Computed values

ZrO2 (T phase, P42/nmc symmetry), clamped to the polar phase's (011) plane at -2% biaxial strain, in its own lowest orientation by PBEsol (remark: not checked against measurements) → calculated band gap 3.97 eV
wurtzite Al0.75Sc0.25N with La on 16.7% of the cation sites, (0001) film at +2% biaxial strain, one quasi-random Al28Sc12La8N48 cell by LDA (remark: the same calculation in HSE06 missed its lab check) → calculated band gap (counting any defect levels) 2.12 eV
wurtzite AlN with 8.33% Mg and 8.33% Si on the cation sublattice, (0001) film at 0% biaxial strain, one quasi-random Al40Mg4Si4N48 cell by PBEsol (remark: the same calculation in HSE06 missed its lab check) → calculated band gap (counting any defect levels) 3.47 eV
non-polar Pbcn phase of Hf0.5Zr0.5O2 with 6.25% of the cations replaced by Sc and 1.56% of the O sites vacant for charge compensation, stress-free, one quasi-random Hf15Zr15Sc2O63 cell by HSE06 on r2SCAN+rVV10 geometries (remark: not checked against measurements) → calculated band gap (counting any defect levels) 5.35 eV
an α-In2Se3-type monolayer of In2S3, relaxed from a polar start, fourfold metal below and sixfold above by HSE06 on r2SCAN+rVV10 geometries (remark: not checked against measurements; another form is lower than the polar one) → calculated band gap 2.08 eV
tetragonal (P42/nmc) ZrO2 with Bi on 12.5% of the cation sites and compensating vacancies on 3.12% of the O sites, stress-free, one quasi-random Zr28Bi4O62 cell by HSE06 on r2SCAN+rVV10 geometries (remark: not checked against measurements) → calculated band gap (counting any defect levels) 4.37 eV
RP-phase Sr4Ti3O10 with 4 Ca_Sr per 2 f.u., lowest arrangement found, stress-free, space group Aea2 by HSE06 on r2SCAN+rVV10 geometries (remark: not checked against measurements; the Ruddlesden-Popper cell can't hold tilts that may lower it) → calculated band gap 3.58 eV
Ca/Si co-doped rocksalt AlN with 16.7% Ca and 16.7% Si on the cation sites, stress-free, one quasi-random Al32Ca8Si8N48 cell by r2SCAN+rVV10 (remark: the same calculation in HSE06 missed its lab check) → calculated band gap (counting any defect levels) 3.21 eV
rutile-type TiO2 with 1 substitutional Mg on the Ti sublattice and 1 vacancy on the O sublattice per 8-formula-unit cell, lowest arrangement found, (110) film clamped to the lattice of SnO2, space group P1 by r2SCAN+rVV10 (remark: not checked against measurements; for one orientation of the dopants) → calculated band gap 2.76 eV
w-Ga0.75Sc0.25N:B with B at 2.08% of cation sites, stress-free, one quasi-random Ga35Sc12BN48 cell by r2SCAN+rVV10 (remark: the same calculation in HSE06 missed its lab check) → calculated band gap (counting any defect levels) 2.85 eV
ZrO2:La,Ge (P21/c monoclinic), La on 12.5% and Ge on 6.25% of cation sites, compensating vacancies on 3.12% of O sites, stress-free, one quasi-random Zr26La4Ge2O62 cell by r2SCAN+rVV10 (remark: not checked against measurements) → calculated band gap (counting any defect levels) 3.93 eV
zinc blende Al0.83Sc0.17N with Ga on 50% of the cation sites, stress-free, one quasi-random Ga24Al16Sc8N48 cell by PBEsol (remark: the same calculation in HSE06 missed its lab check) → calculated band gap (counting any defect levels) 2.83 eV